We ran PBEsol on Ru₅Co₃ in Im-3m (remark: doubtful: the cell is unstable against strain in DFT) and found that its elastic tensor component C11 is 142.7 GPa, its elastic tensor component C12 is 350.0 GPa and its elastic tensor component C44 is 185.7 GPa.
When magnesium titanium trioxide in P4mm is calculated with PBEsol (remark: doubtful: the cell is unstable against strain in DFT), the elastic tensor component C11 is 178.1 GPa, the elastic tensor component C12 is 38.08 GPa, the elastic tensor component C13 is 49.22 GPa, the elastic tensor component C33 is 68.66 GPa and the elastic tensor component C44 is -156.9 GPa.
We ran MACE-MPA-0 (machine-learned potential) on Zr3Ti3Pb2 in P-6m2 and found that its elastic tensor component C11 is 107.0 GPa, its elastic tensor component C12 is 157.9 GPa, its elastic tensor component C13 is 76.75 GPa, its elastic tensor component C33 is 205.4 GPa and its elastic tensor component C44 is 28.23 GPa.
We ran vdW-DF-C09 on BaZn₂Bi₂ in P-3m1 (remark: doubtful: the cell is unstable against strain in DFT) and found that its elastic tensor component C11 is 74.32 GPa, its elastic tensor component C12 is 25.99 GPa, its elastic tensor component C13 is 30.72 GPa, its elastic tensor component C33 is 61.43 GPa and its elastic tensor component C44 is -7.88 GPa.
We ran PBEsol on RhPtAl₂ in Fm-3m (remark: doubtful: the cell is unstable against strain in DFT) and found that its elastic tensor component C11 is 174.1 GPa, its elastic tensor component C12 is 224.7 GPa and its elastic tensor component C44 is 105.2 GPa.
When SrPd4O8 in R-3m is calculated with CHGNet 0.3.0 (machine-learned potential), the elastic tensor component C11 is 166.1 GPa, the elastic tensor component C12 is 79.23 GPa, the elastic tensor component C13 is 36.79 GPa, the elastic tensor component C33 is 64.28 GPa and the elastic tensor component C44 is -1.88 GPa.
We ran r2SCAN on LaInGeN₂O₂ in P3m1 (same cell size and shape as LaYGeN₂O₂) and found that its elastic tensor component C11 is 81.48 GPa, its elastic tensor component C12 is 100.4 GPa, its elastic tensor component C13 is 67.50 GPa, its elastic tensor component C33 is 196.6 GPa and its elastic tensor component C44 is 2.06 GPa.
When UWN₄ in P4/mmm is calculated with SG4 (remark: doubtful: the cell is unstable against strain in DFT), the elastic tensor component C11 is 449.0 GPa, the elastic tensor component C12 is 324.3 GPa, the elastic tensor component C13 is 163.1 GPa, the elastic tensor component C33 is 567.7 GPa and the elastic tensor component C44 is -123.7 GPa.
When W₂CoCuAl₄ in R-3m is calculated with EAM (force field), the elastic tensor component C11 is 118.3 GPa, the elastic tensor component C12 is 84.87 GPa, the elastic tensor component C13 is 64.51 GPa, the elastic tensor component C33 is 138.5 GPa and the elastic tensor component C44 is -5.43 GPa.
When MgTaRuAu in F-43m is calculated with PBEsol (remark: doubtful: the cell is unstable against strain in DFT), the elastic tensor component C11 is 175.2 GPa, the elastic tensor component C12 is 191.1 GPa and the elastic tensor component C44 is 68.13 GPa.
We ran r2SCAN on In₄NSb₃ in P3m1 (remark: doubtful: the cell is unstable against strain in DFT) and found that its elastic tensor component C11 is 23.05 GPa, its elastic tensor component C12 is 80.69 GPa, its elastic tensor component C13 is 33.31 GPa, its elastic tensor component C33 is 99.01 GPa and its elastic tensor component C44 is 16.98 GPa.
We ran MACE-MPA-0 (machine-learned potential) on BaPdC₂O₆ in R-3m and found that its elastic tensor component C11 is 85.58 GPa, its elastic tensor component C12 is 71.38 GPa, its elastic tensor component C13 is 34.14 GPa, its elastic tensor component C33 is 68.84 GPa and its elastic tensor component C44 is -48.26 GPa.
When CoIr₃Ge₂ in P-6m2 is calculated with PET-OMat-S (machine-learned potential), the elastic tensor component C11 is 295.5 GPa, the elastic tensor component C12 is 295.6 GPa, the elastic tensor component C13 is 149.5 GPa, the elastic tensor component C33 is 343.9 GPa and the elastic tensor component C44 is 49.32 GPa.
When Sr₂AsF in R-3m is calculated with r2SCAN (remark: doubtful: the cell is unstable against strain in DFT), the elastic tensor component C11 is 58.64 GPa, the elastic tensor component C12 is 38.14 GPa, the elastic tensor component C13 is 22.39 GPa, the elastic tensor component C33 is 32.32 GPa and the elastic tensor component C44 is 20.78 GPa.
When Pd2Ge in P63/mmc is calculated with PBEsol (remark: doubtful: the cell is unstable against strain in DFT), the elastic tensor component C11 is 211.6 GPa, the elastic tensor component C12 is 237.4 GPa, the elastic tensor component C13 is 134.7 GPa, the elastic tensor component C33 is 225.0 GPa and the elastic tensor component C44 is 34.86 GPa.
We ran PET-MAD-S 1.6 (machine-learned potential) on KAgC₂N₂ in R-3m and found that its elastic tensor component C11 is 11.33 GPa, its elastic tensor component C12 is 6.55 GPa, its elastic tensor component C13 is 14.24 GPa, its elastic tensor component C33 is 74.20 GPa and its elastic tensor component C44 is -0.68 GPa.
We ran PBEsol on Ca₂ZrTiN₄ in P4mm and found that its elastic tensor component C11 is 150.4 GPa, its elastic tensor component C12 is 153.8 GPa, its elastic tensor component C13 is 89.77 GPa, its elastic tensor component C33 is 202.5 GPa and its elastic tensor component C44 is 53.06 GPa.
When LaLiF₄ in P4/mmm is calculated with PBEsol+U+D3(BJ) (remark: doubtful: the cell is unstable against strain in DFT), the elastic tensor component C11 is 149.3 GPa, the elastic tensor component C12 is 52.37 GPa, the elastic tensor component C13 is 26.03 GPa, the elastic tensor component C33 is 141.4 GPa and the elastic tensor component C44 is -119.2 GPa.
We ran SevenNet-0 (machine-learned potential) on SmAgAuGa₂ in P4/nmm and found that its elastic tensor component C11 is 84.61 GPa, its elastic tensor component C12 is 71.08 GPa, its elastic tensor component C13 is 81.11 GPa, its elastic tensor component C33 is 106.8 GPa and its elastic tensor component C44 is -4.26 GPa.
We ran PET-OMat-S (machine-learned potential) on Sc₃CoSn₃Ge₂ in P-62m and found that its elastic tensor component C11 is 15.64 GPa, its elastic tensor component C12 is 172.1 GPa, its elastic tensor component C13 is 44.95 GPa, its elastic tensor component C33 is 128.8 GPa and its elastic tensor component C44 is 15.05 GPa.
We ran r2SCAN on Ta₈Si in I4/mmm (remark: doubtful: the cell is unstable against strain in DFT) and found that its elastic tensor component C11 is 214.7 GPa, its elastic tensor component C12 is 237.1 GPa, its elastic tensor component C13 is 164.2 GPa, its elastic tensor component C33 is 278.2 GPa and its elastic tensor component C44 is 93.84 GPa.
When Lu₂PN₂ in I4/mmm is calculated with MACE-MPA-0 (machine-learned potential) (remark: doubtful: the cell is unstable against strain in DFT), the elastic tensor component C11 is 129.2 GPa, the elastic tensor component C12 is 54.97 GPa, the elastic tensor component C13 is 9.20 GPa, the elastic tensor component C33 is 187.1 GPa and the elastic tensor component C44 is 2.30 GPa.
We ran PET-OMAD-S (machine-learned potential) on AgCd₅ in P4/mmm (remark: doubtful: the cell is unstable against strain in DFT) and found that its elastic tensor component C11 is 81.39 GPa, its elastic tensor component C12 is 73.26 GPa, its elastic tensor component C13 is 54.43 GPa, its elastic tensor component C33 is 86.39 GPa and its elastic tensor component C44 is -2.46 GPa.
We ran vdW-DF2 on Sc₃BiO in Pm-3m (remark: doubtful: the cell is unstable against strain in DFT) and found that its elastic tensor component C11 is 67.22 GPa, its elastic tensor component C12 is 87.45 GPa and its elastic tensor component C44 is 6.68 GPa.
We ran PBEsol on Ga₄AlPN₆ in R3 (same cell size and shape as Ga₄AlBN₆) and found that its elastic tensor component C11 is 347.7 GPa, its elastic tensor component C12 is 172.2 GPa, its elastic tensor component C13 is 188.6 GPa, its elastic tensor component C33 is 453.1 GPa and its elastic tensor component C44 is -59.52 GPa.
When SrMg₂P₂ in I4/mmm is calculated with MACE-MPA-0 (machine-learned potential), the elastic tensor component C11 is 112.7 GPa, the elastic tensor component C12 is 8.60 GPa, the elastic tensor component C13 is 21.79 GPa, the elastic tensor component C33 is 74.21 GPa and the elastic tensor component C44 is -4.92 GPa.
We ran PBEsol on PbCdTe₂ in P3m1 and found that its elastic tensor component C11 is 40.43 GPa, its elastic tensor component C12 is 22.27 GPa, its elastic tensor component C13 is 22.43 GPa, its elastic tensor component C33 is 47.86 GPa and its elastic tensor component C44 is -17.87 GPa.
When CsOsBr6 in R-3m is calculated with MACE-MPA-0 (machine-learned potential), the elastic tensor component C11 is 11.44 GPa, the elastic tensor component C12 is 6.35 GPa, the elastic tensor component C13 is 2.93 GPa, the elastic tensor component C33 is 12.06 GPa and the elastic tensor component C44 is -1.84 GPa.
We ran PBEsol on platinous bromide in Pa-3 (remark: doubtful: the cell is unstable against strain in DFT) and found that its elastic tensor component C11 is 70.29 GPa, its elastic tensor component C12 is 99.31 GPa and its elastic tensor component C44 is 9.31 GPa.
When Na₂Zn₂BiAs in P-4m2 is calculated with PBEsol (remark: doubtful: the cell is unstable against strain in DFT), the elastic tensor component C11 is 58.72 GPa, the elastic tensor component C12 is 33.97 GPa, the elastic tensor component C13 is 24.64 GPa, the elastic tensor component C33 is 71.32 GPa and the elastic tensor component C44 is -11.59 GPa.
When Na₂ZnSiSe₄ in I-4 (at a pressure of 2 GPa) is calculated with PET-MAD-S 1.6 (machine-learned potential), the elastic tensor component C11 is 79.56 GPa, the elastic tensor component C12 is 33.47 GPa, the elastic tensor component C13 is 33.79 GPa, the elastic tensor component C33 is 32.70 GPa and the elastic tensor component C44 is 19.28 GPa.
When La₃LuSc₂O₉ in P3m1 is calculated with SevenNet-0 (machine-learned potential), the elastic tensor component C11 is 119.9 GPa, the elastic tensor component C12 is 205.5 GPa, the elastic tensor component C13 is 90.49 GPa, the elastic tensor component C33 is 155.5 GPa and the elastic tensor component C44 is 47.10 GPa.